First-principles data

an N vacancy near the interface of Al2O3 on Al0.25Ga0.75N(0001), 6.1 Å into the Al0.25Ga0.75N from interface 2, the N face, (000-1), of Al0.25Ga0.75N against Al2O3, at a site bonded to 1 Al + 3 Ga
functional: HSE06
remark: one site in one model
smallest Ga-Ga interatomic distance across the vacant site (charge state +3): 3.89 Å

the aqueous equilibrium [Cd(C2O4)(H2O)4] ⇌ [Cd(C2O4)(OH)(H2O)2]⁻ + H2O + H⁺, ligand, in any protonation state: oxalate
functional: DLPNO-CCSD(T)/CBS//B3LYP-D4 plus ωB97M-V/SMD solvation with no outer waters and a literature proton hydration energy
remark: the same calculation in ωB97M-V/SMD missed its lab check; the method's mean absolute error on like measurements is 4.4 log units
acid ionization constant (pK_a) at 25 °C: 10.7

copper dialuminide (CuAl2) in I4/mcm, Si_Cu-C_i pair, θ structure, 96-site cell, d = 3.22 Å, no host atom neighbouring both, C with 4 Al neighbours
functional: r2SCAN
excess relaxation volume of the pair over the two separated defects combined: 0.1 Å^3
maximum host-atom displacement: 0.21 Å
partial charge on silicon from Bader analysis: -1.93 e
d_min(Si-Cu): 2.34 Å
offset Δr(Si) from the lattice site: 0.10 Å
partial charge on carbon from Bader analysis: -2.65 e

rhombohedral lanthanum aluminate in R-3c, Ti_Al center, total spin moment of 0 μB in the +1 charge state and 1 μB in the 0 charge state
functional: HSE06
remark: such barriers missed their lab check, and real ones can be far lower
Marcus electron-capture barrier, q = +1: 0.04 eV
classical barrier for hole capture at charge state 0 (configuration-coordinate diagram): 2.30 eV
ΔE_b for h⁺ capture (Marcus), initial charge state 0: 2.16 eV

α-cristobalite SiO2(101) with a single-silanol density of 4.9 nm⁻², band of the bend of OH bonded to Si (mixed with the Si-O stretch of OH bonded to Si; motion of the slab's own bonds; the higher in wavenumber of 2 such; 4 modes per cell) at the reacting site before the step O-SiMe3* + Al2Me6 → O-Al2Me5* + SiMe4 (earlier: SiMe3(NMe2) binds at O-H and loses NMe2 as HNMe2), 1.6 nm² per periodic cell
functional: r2SCAN+rVV10
remark: not checked against measurements
infrared intensity per cell for polarization perpendicular to the surface: 15 km/mol

amorphous oxide with a metal composition of In:Ga:Zn = 3:1:2, O atom (bonded to 2 In, 1 Ga and 1 Zn; 3.14 Å from the defect) at interstitial H (charge -1; as a hydroxyl; nearest metals Zn at 2.4 Å, Zn at 2.5 Å, Ga at 2.9 Å, Ga at 3.2 Å and In at 3.3 Å)
functional: LAK on r2SCAN geometries
remark: such values missed their lab check; a learned potential made the glass; it may ionize in a larger cell; metals trap two of the electrons, and in HSE06 such forms are almost never as stable as charge +1; includes a lasting rearrangement of the glass
NQCC C_Q for ¹⁷O: -2.28 MHz

wurtzite AlN in P63mc, Sc on Al's site next to Zr on Al's site, charge +1, atom: Sc with 5 N at 2.02 to 2.80 Å, part of the defect
functional: r2SCAN
ground-state q_Bader(Sc): 1.84 e

wurtzite GaN in P63mc, Cd on Ga's site next to interstitial Ga, charge +1, spin 1/2, about Cs symmetry, nucleus: N with 4 Ga at 1.94 to 1.95 Å, 5.01 Å from the atom with the most spin, mean of 2 alike
functional: HSE06
remark: this charge is never the stable one
PAW-sphere p spin population of the atom: 0.005 electrons

aqueous oxidation of the Si-Ge bond of Si(OH)2-Ge on an edge of a ten-atom cage cut from silicon and capped with H, as on a (100) face, with Si elsewhere (a cluster model of SiGe) by HO2⁻, stepwise oxidation mechanism, 3 additional explicit waters, etchant concentration 1 mol/L
functional: ωB97M-V/C-PCM//B3LYP-D4
remark: this method missed its lab check; the change with temperature is unreliable; ωB97M-V's barriers for Ge and SiGe are far above those from measured etch rates
log10 of the pseudo-first-order Eyring rate constant per bond in s⁻¹ at 80 °C and 1 mol/L etchant: 7.7

Al7BN8 in Cm, Gd_Al center, ordered alloy, Wyckoff position 4b, coordinated by 4 N at an average distance of 1.90 Å
functional: HSE06
r_min(Gd–N), charge state q = +2: 2.16 Å
displacement of Gd from the lattice site in charge state +2: 0.80 Å
r_min(Gd–N), charge state q = 0: 2.15 Å
displacement of Gd from the lattice site in charge state 0: 0.06 Å
r_min(Gd–N), charge state q = -1: 2.20 Å
displacement of Gd from the lattice site in charge state -1: 0.12 Å

layered hexagonal phase of GaN containing strontium at 25% and titanium at 25% of the cation sites, constrained to stay flat, fully relaxed, single Ga24Sr12Ti12N48 SQS
functional: LDA
remark: not checked against measurements
a-axis length: 3.546 Å
cell length c: 4.719 Å

Zn segregated at the Σ7 (321)[-111] symmetric tilt grain boundary in fcc Rh, solute coverage of one atom per 0.81 nm²
functional: PBEsol
remark: the same calculation in r2SCAN missed its lab check
lowest segregation energy, referenced to a substitutional site in bulk Rh (negative values favour segregation): -0.22 eV